Task: estimate the PBEsol on rescaled r2SCAN geometries result for a free-standing 0.66 nm thick (112) film of NbP (I41md, no. 109) (6-atomic-layer slab, asymmetric termination, ordered Cl adsorption on the Nb-terminated top side at a coverage of 3.4 × 10¹⁴ atoms/cm²) (remark: not checked against measurements).
Answer: [E(slab + n Cl) − E(slab) − (n/2) E(Cl2)]/n without ZPE -3.27 eV

Task: estimate the PBEsol (partly with r2SCAN force constants) + T-matrix result for Sb on the C site (Sb_C) in 4H-SiC (P63mc, no. 186) (4H polytype, +1 charge state at the carbon h site) (remark: not checked against measurements; the defect's scattering is probably a little low; a charged defect's resonance can depend on the cell's size; from a small supercell, whose images affect the defect strongly).
Answer: lowest frequency of resonant phonon scattering, identified from phase shifts, sharp or broad 3.9 THz

Q: What does r2SCAN+rVV10 give for a short-circuited TiN(111)/Al0.67Sc0.33N(0001)/TiN(111) capacitor with a wurtzite film and Ti-terminated electrodes (8 cation planes thick, ordered alloy with zigzag chains of the rarer cation, rock-salt TiN strained to fit the film, single domain, with Al in place of the metal of the electrode's first plane at its top interface) (remark: not checked against measurements; the electrode is strained by up to 5.6%; an interface reacted; such voltages were far off in lab checks, mostly with the wrong sign)?
A: The built-in voltage (Φ_Bn,top − Φ_Bn,bottom)/q at D = 0 is -0.08 V.

Q: What does hybrid DFT (HSE06) give for the B-Sc pair (B_Ga–Sc_Ga) in wurtzite GaN (charge +1, spin 1/2, about Cs symmetry, nucleus: B with 3 N at 1.49 to 1.53 Å, part of the defect, 2.82 Å from the atom with the most spin)?
A: The boron-11 quadrupole coupling constant (QCC) is 3.58 MHz, the asymmetry of the EFG tensor is 0.08, the Voronoi spin population of the atom is -0.001 electrons and the p-projected spin magnetization within the atom's PAW sphere is -0.004 electrons.

Task: estimate the r2SCAN-D4//ωB97X-D3(BJ) result for gaseous RhO(acac)(cod) (acac: acetylacetonate, cod: 1,5-cyclooctadiene) (remark: the singlet is spin-contaminated, so the true gap may be twice this).
Answer: S–T gap (E_singlet − E_triplet) 14.4 kJ mol⁻¹

Task: estimate the r2SCAN on r2SCAN+rVV10 geometries result for an N atom (in C2H6N; bonded to 2 C, and to Ti of the surface) of reacted Hf(NMe2)4 (split into C6H18HfN3 (on O and Ti) and C2H6N (on Ti)) on bare rutile TiO2(110) (coverage 0.87 per nm²) (remark: other products may be lower).
Answer: Bader charge on N in the ground state -1.21 e, final-state Bader charge of N, including the core-hole charge -1.17 e and increase in the adsorbate's Bader electron population with the core hole (an overestimate of the charge transfer) 0.42

Task: estimate the r2SCAN+rVV10 result for zinc blende GaN with Ca on 25% of the cation sites and Ge on 25% of the cation sites (stress-free, one quasi-random Ga24Ca12Ge12N48 cell).
Answer: volume per cation 25.27 Å3

Q: What does PBEsol on HSE06 geometries give for the model's only O atom bonded to two Hf and one In in the amorphous HfO2 in a stack of a-HfO2/a-InGa3Zn2O8 stack (remark: atoms' shifts narrowly missed their lab check; one small model of the interface)?
A: The initial-state O 1s core-level shift relative to the mean line inside amorphous HfO2 is -0.17 eV.